Computed values

* Rh2Cd5 in #55, neutral Cd vacancy (site 3 of 3), supercell size: 28 atoms: r2SCAN+SOC density of electronic states g(E) within roughly 0.4 eV on either side of the Fermi level 0.342 states/eV per atom
* Hf2TaS3Te3, Bi dopant on a Te site (site 2 of 3) in a sheet, 1/9 substitution: hybrid DFT (HSE06) density of electronic states g(E) within roughly 0.4 eV on either side of the Fermi level 0.320 states/eV per atom
* Ti2InN in R-3m, Al substituting for In, 1 in 7: mBEEF density of electronic states g(E) within roughly 0.4 eV on either side of the Fermi level 0.534 states/eV per atom
* BaPt2Zn2 in #139: hybrid DFT (HSE06) density of electronic states g(E) within roughly 0.4 eV on either side of the Fermi level 0.279 states/eV per atom
* Ni2SnSb in #187, neutral Sb vacancy, supercell size: 32 atoms: hybrid DFT (HSE06) density of electronic states g(E) within roughly 0.4 eV on either side of the Fermi level 0.404 states/eV per atom
* ZrTaIr2Si2 in #11, Mo dopant on a Ta site, 1/4 substitution: hybrid DFT (HSE06) density of electronic states g(E) within roughly 0.4 eV on either side of the Fermi level 0.344 states/eV per atom
* Sm3AlC in Pm-3m, Sn substituting for Al, 1 in 8: DFT-PBEsol density of electronic states g(E) within roughly 0.4 eV on either side of the Fermi level 4.282 states/eV per atom, spin polarisation in the vicinity of the Fermi level 77.08 %, net spin magnetic moment per cell 133.8 Bohr magnetons, maximum atom-resolved spin moment 5.296 Bohr magnetons
* Cu2NiAg3Al2 in Pm: hybrid DFT (HSE06) density of electronic states g(E) within roughly 0.4 eV on either side of the Fermi level 0.274 states/eV per atom, mixing energy relative to Cu3Ag3Al2 and Ni3Ag3Al2 in the Pmm2 structure -11.49 meV per atom
* ZrNi5As in #123: HISS density of electronic states g(E) within roughly 0.4 eV on either side of the Fermi level 0.299 states/eV per atom
* IrNi3Si2 in #26, neutral Si vacancy (next to 1 Ir and 8 Ni), supercell size: 24 atoms: hybrid DFT (HSE06) density of electronic states g(E) within roughly 0.4 eV on either side of the Fermi level 0.359 states/eV per atom
* Sr2Ag5Zn5 in Pmmm, Zr substituting for Sr (next to 10 Ag and 8 Zn), 1 in 4: DFT (r2SCAN) density of electronic states g(E) within roughly 0.4 eV on either side of the Fermi level 0.460 states/eV per atom
* FeAl3Si2 in #60, Mo dopant on a Fe site, 1/4 substitution: hybrid DFT (HSE06) density of electronic states g(E) within roughly 0.4 eV on either side of the Fermi level 0.218 states/eV per atom